First-principles data

MoO3 (amorphous, OH: 4.1 nm⁻², Mo native oxide model) vs SiO2 (amorphous, OH: 4.1 nm⁻²), initial uptake of tricarbonyl(trimethylenemethane)ruthenium with no inhibitor, precursor supplied at 10 Pa
functional: transition-state theory on HSE06-D3(BJ)//r2SCAN+rVV10 (no better than guessing on published processes)
remark: r2SCAN+rVV10 missed its lab check on sticking probabilities; first steps on ideal surfaces, not a film's selectivity; one patch of a glass that a learned potential made; the reference surface relaxed to a lower form; the slab has a lower form; this approach missed its lab check on selectivity; uptake on oxidised Mo may be too low
base-10 logarithm of the oxidized-Mo-to-SiO2 uptake rate ratio at 150 °C: 2.9